Relaxed structures from a DFT study of the reaction Cl(g) + H* → HCl(g) (abstraction by a radical) at a surface C atom on H-covered diamond(110)

They can include metastable forms and reference structures, such as a clean host or a free molecule. Learned potentials proposed many of the starting structures, and made any amorphous part.

A slab (C96ClH48, net moment 1 μB), relaxed in r2SCAN+rVV10 with the first 48 atoms held:
145
Lattice="10.0618 0 0 0 10.6722 0 0 0 20" pbc="T T F"
H 0 0.266 6
H 2.515 0.266 6
H 5.031 0.266 6
H 7.546 0.266 6
H 1.258 2.402 6
H 3.773 2.402 6
H 6.289 2.402 6
H 8.804 2.402 6
H 0 3.823 6
H 2.515 3.823 6
H 5.031 3.823 6
H 7.546 3.823 6
H 1.258 5.96 6
H 3.773 5.96 6
H 6.289 5.96 6
H 8.804 5.96 6
H 0 7.381 6
H 2.515 7.381 6
H 5.031 7.381 6
H 7.546 7.381 6
H 1.258 9.517 6
H 3.773 9.517 6
H 6.289 9.517 6
H 8.804 9.517 6
C 0 0.889 6.882
C 2.515 0.889 6.882
C 5.031 0.889 6.882
C 7.546 0.889 6.882
C 1.258 1.779 6.882
C 3.773 1.779 6.882
C 6.289 1.779 6.882
C 8.804 1.779 6.882
C 0 4.447 6.882
C 2.515 4.447 6.882
C 5.031 4.447 6.882
C 7.546 4.447 6.882
C 1.258 5.336 6.882
C 3.773 5.336 6.882
C 6.289 5.336 6.882
C 8.804 5.336 6.882
C 0 8.004 6.882
C 2.515 8.004 6.882
C 5.031 8.004 6.882
C 7.546 8.004 6.882
C 1.258 8.893 6.882
C 3.773 8.893 6.882
C 6.289 8.893 6.882
C 8.804 8.893 6.882
C 0 0.003 8.126
C 2.516 0.003 8.126
C 5.031 0.003 8.125
C 7.546 0.003 8.126
C 1.258 2.666 8.126
C 3.773 2.665 8.126
C 6.288 2.665 8.126
C 8.804 2.666 8.126
C 0 3.56 8.126
C 2.516 3.56 8.126
C 5.031 3.56 8.123
C 7.546 3.56 8.126
C 1.258 6.223 8.126
C 3.773 6.222 8.124
C 6.288 6.222 8.125
C 8.804 6.223 8.126
C 0 7.117 8.126
C 2.516 7.117 8.125
C 5.031 7.118 8.125
C 7.546 7.117 8.126
C 1.258 9.78 8.126
C 3.773 9.78 8.125
C 6.289 9.78 8.126
C 8.804 9.78 8.126
C 0 0.889 9.388
C 2.515 0.889 9.387
C 5.031 0.888 9.387
C 7.546 0.889 9.387
C 1.259 1.781 9.388
C 3.774 1.78 9.387
C 6.288 1.78 9.387
C 8.804 1.781 9.388
C 0 4.446 9.387
C 2.517 4.446 9.386
C 5.031 4.444 9.384
C 7.545 4.446 9.387
C 1.259 5.337 9.387
C 3.773 5.338 9.384
C 6.288 5.338 9.386
C 8.804 5.337 9.387
C 0 8.002 9.388
C 2.516 8.002 9.388
C 5.031 8.002 9.388
C 7.545 8.002 9.388
C 1.258 8.895 9.387
C 3.773 8.895 9.387
C 6.289 8.894 9.387
C 8.804 8.894 9.387
C 1.261 2.688 10.62
C 3.776 2.688 10.617
C 6.285 2.688 10.618
C 8.803 2.688 10.619
C 0.001 3.542 10.619
C 2.52 3.545 10.621
C 5.03 3.545 10.612
C 7.544 3.543 10.62
C 1.26 6.24 10.619
C 3.774 6.236 10.614
C 6.285 6.237 10.62
C 8.803 6.241 10.619
C 0 7.096 10.619
C 2.519 7.095 10.617
C 5.029 7.095 10.617
C 7.543 7.095 10.619
C 1.258 9.799 10.618
C 3.773 9.799 10.618
C 6.288 9.799 10.619
C 8.804 9.799 10.618
C 0 10.655 10.619
C 2.516 10.656 10.618
C 5.031 10.656 10.619
C 7.546 10.656 10.619
H 0 0.579 11.533
H 2.518 0.581 11.532
H 5.03 0.581 11.532
H 7.544 0.58 11.532
H 1.262 2.096 11.536
H 3.781 2.107 11.54
H 6.279 2.103 11.539
H 8.802 2.094 11.535
H 0.001 4.137 11.533
H 2.538 4.134 11.539
H 5.023 4.125 11.541
H 7.533 4.136 11.536
H 1.268 5.647 11.534
H 8.8 5.646 11.533
H 3.788 5.656 11.538
H 6.266 5.652 11.541
H 0.001 7.69 11.534
H 2.525 7.681 11.538
H 5.025 7.673 11.542
H 7.54 7.686 11.536
H 1.26 9.203 11.532
H 3.774 9.202 11.531
H 6.286 9.201 11.532
H 8.803 9.203 11.532
Cl 4.652 4.923 13.659

A slab (C96ClH48, net moment 1 μB), relaxed in r2SCAN+rVV10 with the first 48 atoms held:
145
Lattice="10.0618 0 0 0 10.6722 0 0 0 20" pbc="T T F"
H 0 0.266 6
H 2.515 0.266 6
H 5.031 0.266 6
H 7.546 0.266 6
H 1.258 2.402 6
H 3.773 2.402 6
H 6.289 2.402 6
H 8.804 2.402 6
H 0 3.823 6
H 2.515 3.823 6
H 5.031 3.823 6
H 7.546 3.823 6
H 1.258 5.96 6
H 3.773 5.96 6
H 6.289 5.96 6
H 8.804 5.96 6
H 0 7.381 6
H 2.515 7.381 6
H 5.031 7.381 6
H 7.546 7.381 6
H 1.258 9.517 6
H 3.773 9.517 6
H 6.289 9.517 6
H 8.804 9.517 6
C 0 0.889 6.882
C 2.515 0.889 6.882
C 5.031 0.889 6.882
C 7.546 0.889 6.882
C 1.258 1.779 6.882
C 3.773 1.779 6.882
C 6.289 1.779 6.882
C 8.804 1.779 6.882
C 0 4.447 6.882
C 2.515 4.447 6.882
C 5.031 4.447 6.882
C 7.546 4.447 6.882
C 1.258 5.336 6.882
C 3.773 5.336 6.882
C 6.289 5.336 6.882
C 8.804 5.336 6.882
C 0 8.004 6.882
C 2.515 8.004 6.882
C 5.031 8.004 6.882
C 7.546 8.004 6.882
C 1.258 8.893 6.882
C 3.773 8.893 6.882
C 6.289 8.893 6.882
C 8.804 8.893 6.882
C 0 0.003 8.126
C 2.515 0.003 8.125
C 5.031 0.003 8.126
C 7.546 0.003 8.126
C 1.258 2.666 8.125
C 3.773 2.665 8.125
C 6.289 2.666 8.126
C 8.804 2.666 8.125
C 0 3.56 8.126
C 2.516 3.56 8.124
C 5.031 3.56 8.125
C 7.546 3.56 8.126
C 1.258 6.223 8.126
C 3.773 6.223 8.124
C 6.288 6.223 8.126
C 8.804 6.223 8.126
C 0 7.117 8.126
C 2.516 7.118 8.125
C 5.031 7.118 8.125
C 7.546 7.117 8.126
C 1.258 9.78 8.126
C 3.773 9.78 8.126
C 6.289 9.78 8.126
C 8.804 9.78 8.126
C 0 0.889 9.387
C 2.515 0.888 9.387
C 5.031 0.889 9.387
C 7.546 0.889 9.387
C 1.258 1.781 9.387
C 3.773 1.78 9.388
C 6.288 1.781 9.389
C 8.804 1.781 9.388
C 0.001 4.446 9.387
C 2.516 4.445 9.384
C 5.03 4.445 9.385
C 7.546 4.446 9.387
C 1.259 5.337 9.386
C 3.773 5.338 9.384
C 6.287 5.337 9.386
C 8.804 5.337 9.387
C 0.001 8.002 9.388
C 2.516 8.002 9.388
C 5.03 8.003 9.388
C 7.546 8.002 9.388
C 1.258 8.894 9.387
C 3.773 8.895 9.387
C 6.288 8.895 9.387
C 8.804 8.894 9.388
C 1.261 2.688 10.618
C 3.772 2.688 10.616
C 6.285 2.689 10.62
C 8.804 2.687 10.618
C 0.002 3.542 10.619
C 2.517 3.545 10.614
C 5.028 3.546 10.617
C 7.545 3.542 10.618
C 1.261 6.238 10.62
C 3.773 6.237 10.614
C 6.285 6.239 10.62
C 8.804 6.241 10.619
C 0.002 7.095 10.619
C 2.518 7.095 10.617
C 5.028 7.095 10.617
C 7.545 7.095 10.62
C 1.258 9.8 10.618
C 3.773 9.8 10.619
C 6.288 9.8 10.619
C 8.804 9.8 10.619
C 0 10.656 10.618
C 2.516 10.656 10.619
C 5.03 10.657 10.619
C 7.546 10.656 10.619
H 0.002 0.581 11.532
H 2.517 0.582 11.531
H 5.029 0.581 11.532
H 7.545 0.581 11.532
H 1.267 2.1 11.537
H 3.771 2.113 11.544
H 6.28 2.102 11.54
H 8.804 2.093 11.534
H 0.007 4.135 11.534
H 2.534 4.124 11.54
H 5.006 4.126 11.542
H 7.545 4.137 11.532
H 1.275 5.646 11.536
H 6.272 5.646 11.536
H 8.805 5.645 11.533
H 3.771 5.653 11.539
H 0.003 7.688 11.535
H 2.522 7.68 11.538
H 5.024 7.681 11.537
H 7.544 7.688 11.535
H 1.26 9.203 11.532
H 3.772 9.203 11.532
H 6.287 9.203 11.532
H 8.804 9.204 11.533
Cl 3.633 4.619 13.667
